DFT results

At the r2SCAN+rVV10 level, the reaction Si2H6(g) → Si2H5* + H* (dissociative adsorption; Si2H5 goes to the Ge atom and H to the Si atom) at the two atoms of one dimer (bare Si and bare Ge) on bare Si(001)-2×1 surface (slab model with a 2.36 nm² lateral cell) shows a transition-state interatomic distance of the Si–Ge bond made in the reaction of 2.86 Å, a transition-state interatomic distance of the H–Si bond made in the reaction of 1.59 Å, a d(Si–H) at the TS (bond cleaved) of 1.76 Å and a lower bound on the magnitude of the imaginary frequency at the transition state of 134 cm-1.
According to r2SCAN+rVV10, the reaction SiHCl3(g) → SiHCl2* + Cl* (dissociative adsorption) at two bonded surface atoms (bare Ge and bare Ge) on otherwise H-terminated Ge(110) (slab model with a 1.36 nm² lateral cell) has a transition-state interatomic distance of the Si–Ge bond made in the reaction of 2.78 Å, a transition-state interatomic distance of the Cl–Ge bond made in the reaction of 2.53 Å, a d(Si–Cl) at the TS (bond cleaved) of 2.23 Å and a lower bound on the magnitude of the imaginary frequency at the transition state of 74 cm-1.
At the r2SCAN+rVV10 level, the reaction SiH4(g) → SiH3* + H* (dissociative adsorption; SiH3 goes to the Ge atom and H to the Si atom) at the two atoms of one dimer (bare Si and bare Ge) on clean Si0.75Ge0.25(001)-2×1, strained to the lattice of Si (−1.0%) (2.36 nm² cell) (remark: one random arrangement of the alloy) shows a transition-state interatomic distance of the Si–Ge bond made in the reaction of 2.78 Å, a transition-state interatomic distance of the H–Si bond made in the reaction of 1.56 Å, a d(Si–H) at the TS (bond cleaved) of 1.84 Å and a lower bound on the magnitude of the imaginary frequency at the transition state of 226 cm-1.
According to r2SCAN+rVV10, the etch step (*Ge)2SiCl2 → the surface without it + SiCl2(g) (SiCl2 leaving; once the site has reacted with 1 Cl2; Ge in place of three of the site's Si neighbours) on Si(100)-(2×1), with one Cl on each dimer atom (1.18 nm² cell) (remark: includes the strain of a crowded layer; the saddle may be that of another motion) has a Si-Ge distance at the transition state, a bond that the reaction breaks, shorter of two of 3.59 Å, a r‡(Si-Ge), longer of two cleaved bonds of 4.39 Å and a ν_imag of the transition state (lower bound) of 29 cm-1.